Mo1 Sb2 Ti8 (Immm) was studied in r2SCAN meta-GGA, where its 5p-projected electron count per Sb site in the occupied bands equals 3.8 and its Sb 5p-band center vs. E<sub>F</sub> (occupied states) equals -4.23 eV.

Br5 Cs3 Fe1 (I4/mcm) was studied in r²SCAN+U+rVV10, where its EFG tensor eigenvalue V<sub>zz</sub> for Fe equals 19.2 ×10²¹ V/m² and its EFG asymmetry parameter η at the Fe site equals 0.00.

Al1 Co3 Sc2 (P6<sub>3</sub>/mmc) was studied in r2SCAN meta-GGA, where its mean Co spin magnetic moment including the spin polarization it induces equals 1.22 Bohr magnetons.

Cl5 O2 Pa2 (Cmmm) was studied in r²SCAN+rVV10, where its electron effective mass m* equals 18.00 m0.

Within r2SCAN meta-GGA, CaLaY2 (R-3m) is found to have a saturation magnetisation μ_0M_s of 0.035 T and a spin polarisation at the Fermi level of -24 %.

Within r2SCAN meta-GGA, FrScF4 (Cmcm) is found to have a mean net atomic charge of Fr from Bader analysis of 0.95 e, a mean net atomic charge of Sc from Bader analysis of 2.26 e and a mean net atomic charge of F from Bader analysis of -0.80 e.

As3 P1 Sc8 Se4 (R-3m) was studied in r2SCAN meta-GGA, where its average atomic basin volume of scandium from Bader analysis equals 11.2 Å³, its average atomic basin volume of arsenic from Bader analysis equals 29.5 Å³, its average atomic basin volume of phosphorus from Bader analysis equals 28.1 Å³ and its average atomic basin volume of selenium from Bader analysis equals 29.7 Å³.

Within r2SCAN meta-GGA, Au1 In1 Mg1 Pt1 (P4mm) is found to have a bare intraband plasma frequency ħω_p of 7.51 eV, a lowest principal unscreened plasma frequency of 7.37 eV, a localized surface plasmon resonance quality factor −ε<sub>1</sub>/ε<sub>2</sub> at 633 nm of 0.75, a percentage of solar radiation absorbed by an opaque slab of 24 %, a luminous transmittance of a 10 nm thick film of 27 % and a spectral width of the hyperbolic regime of 0.00 eV.

Within r2SCAN meta-GGA, Ge3 Sn1 Sr3 (Cmcm) is found to have a theoretical fundamental gap including spin–orbit effects of 0.00 eV.

Cu1 Pt2 Zn3 (P-3m1) was studied in r2SCAN meta-GGA, where its theoretical fundamental gap including spin–orbit effects equals 0.00 eV.

Within r²SCAN+rVV10, BaCaTe2 (P63/mmc) is found to have a Ca quadrupolar coupling constant C<sub>Q</sub> (absolute value) of 0.252 MHz, a highest pure quadrupole resonance frequency of calcium of 0.054 MHz, an EFG tensor eigenvalue V<sub>zz</sub> for Te of -1.39 ×10²¹ V/m² and an EFG asymmetry parameter η at the Te site of 0.00.

Within r²SCAN+rVV10, BaPb2SnS4 (Imma) is found to have an energy above the convex hull of 73 meV/atom, a cohesive energy of 4.05 eV/atom, a calculated density of 6.06 g cm⁻³ and a formation energy with SOC of -0.964 eV/atom.

Pd2PtTe6 (C2/m) was studied in r²SCAN+rVV10, where its luminous transmittance of a 10 nm thick film equals 22 %, its spectral width of the hyperbolic regime equals 0.00 eV and its average interband contribution to Im(ε) in the 800–2500 nm range equals 23.

Pd6 Sb1 Te2 (I4mm) was studied in r2SCAN meta-GGA, where its Im ε<sub>inter</sub> at ħω = 0.5 eV equals 58, its Im ε<sub>inter</sub> at ħω = 0.75 eV equals 57, its Im ε<sub>inter</sub> at ħω = 1 eV equals 37, its Im ε<sub>inter</sub> at ħω = 1.25 eV equals 30, its Im ε<sub>inter</sub> at ħω = 1.5 eV equals 23 and its Im ε<sub>inter</sub> at ħω = 2 eV equals 16.

Within r2SCAN meta-GGA, Ca3Au2In4 (C2/m) is found to have a bulk resistivity times mean free path along the axis where the product is largest of 36.9 ×10⁻¹⁶ Ω m².

Within r2SCAN meta-GGA, dicopper tin trisulfide (Cu<sub>2</sub>SnS<sub>3</sub>) (Imm2) is found to have a Cu-3d N(E<sub>F</sub>) per eV per Cu atom of 0.019, a Sn-5s N(E<sub>F</sub>) per eV per Sn atom of 0.002, a Sn-5p N(E<sub>F</sub>) per eV per Sn atom of 0.001 and a S-3p N(E<sub>F</sub>) per eV per S atom of 0.013.

Within r²SCAN+rVV10, Cl5 Cs1 Sn1 Zn1 (C2/c) is found to have a closest Zn–Cl contact distance of 2.27 angstrom, a closest Sn–Cl contact distance of 2.70 angstrom and a closest Cs–Cl contact distance of 3.31 angstrom.

Within r2SCAN meta-GGA, Eu1 Pt2 (Fd-3m) is found to have an Im ε<sub>inter</sub> at ħω = 0.5 eV of 56, an Im ε<sub>inter</sub> at ħω = 0.75 eV of 47, an Im ε<sub>inter</sub> at ħω = 1 eV of 31, an Im ε<sub>inter</sub> at ħω = 1.25 eV of 21, an Im ε<sub>inter</sub> at ħω = 1.5 eV of 23 and an Im ε<sub>inter</sub> at ħω = 2 eV of 25.

Within r2SCAN meta-GGA, calcium tin oxide (CaSnO<sub>3</sub>) (Imma) is found to have a m<sub>h</sub>* along c of 1.1 m0, an effective mass of holes in the a direction of 2.6 m0 and a hole effective mass along the b axis of 8.8 m0.

Within r²SCAN+rVV10, Br4 Cs2 Cu1 I2 (I4/mmm) is found to have a Cu quadrupolar coupling constant C<sub>Q</sub> (absolute value) of 2.79 MHz, a highest pure quadrupole resonance frequency of copper of 1.39 MHz, an EFG tensor eigenvalue V<sub>zz</sub> for I of 136 ×10²¹ V/m², an EFG asymmetry parameter η at the I site of 0.00, an I quadrupolar coupling constant C<sub>Q</sub> (absolute value) of 2254 MHz and a highest pure quadrupole resonance frequency of iodine of 676 MHz.

Cu2 Pu1 Rb2 Se4 (C2/m) was studied in r²SCAN+rVV10, where its EFG tensor eigenvalue V<sub>zz</sub> for Rb equals -3.15 ×10²¹ V/m², its EFG asymmetry parameter η at the Rb site equals 0.04, its Rb quadrupolar coupling constant C<sub>Q</sub> (absolute value) equals 10.2 MHz, its highest pure quadrupole resonance frequency of rubidium equals 5.08 MHz, its EFG tensor eigenvalue V<sub>zz</sub> for Cu equals -0.96 ×10²¹ V/m² and its EFG asymmetry parameter η at the Cu site equals 0.70.

Within r²SCAN+rVV10, Cs3 Np1 S6 Y2 (C2/m) is found to have a mean net atomic charge of Cs from Bader analysis of 0.78 e, a mean net atomic charge of Y from Bader analysis of 2.03 e, a mean net atomic charge of Np from Bader analysis of 1.90 e and a mean net atomic charge of S from Bader analysis of -1.39 e.

Within r2SCAN meta-GGA, Ir1 Ni1 Ru1 Ti1 (Pmmm) is found to have a bulk resistivity times mean free path along the axis where the product is largest of 9.62 ×10⁻¹⁶ Ω m².

Within r2SCAN meta-GGA, CdGaBO4 (I-4) is found to have a mean net atomic charge of Cd from Bader analysis of 1.34 e, a mean net atomic charge of Ga from Bader analysis of 1.97 e, a mean net atomic charge of B from Bader analysis of 2.43 e and a mean net atomic charge of O from Bader analysis of -1.44 e.